DFT results

MgZr2O5 [Cmcm], +1.5% biaxial strain in the (001) plane by GLLB-SC (remark: doubtful) → hole conductivity effective mass (directional harmonic mean) 1.277 mₑ